a-HfO2 functionalized with OH at 6.7 groups/nm², surface Hf atom (bonded to 6 O, and to Br of the adsorbate; 3.1 Å below the adsorbate-free surface's top heavy atom) beside intact adsorbed SiBr4, adsorbate coverage of 0.84 per nm² / r²SCAN ΔSCF on r²SCAN+rVV10 geometries (remark: its lab check passed, but had no case like this; one small patch, and a learned potential made the glass; at best metastable, as a reacted form is lower; less sure for a transition metal in a compound) / Hf 4f7/2 binding energy shift relative to the substrate peak: 0.50 eV / ΔBE_initial(Hf 4f7/2) vs. substrate peak: 0.53 eV / Hf 4f7/2 XPS shift due to final-state effects, measured from the substrate's own peak: -0.03 eV